First-principles data

We ran r2SCAN on orthorhombic TmIrGe (#62) and found that its average interband dielectric loss factor ε″ over the 800–2500 nm band is 22.
When tetragonal Ti2RuPd (#123) is calculated with r2SCAN, the average interband dielectric loss factor ε″ over the 800–2500 nm band is 27.